First-principles data

compound & space group & system & functional & volume [Å³/atom] \\
\hline
monoclinic NiPd2CoGe4 & Pm & (001)-plane biaxial strain: -1% & PBE & 14.8 \\
Y2TaNbO8 & P-4m2 & -1% biaxial strain in the (100) plane & PET-MAD-S 1.6 (machine-learned potential) & 14.5 \\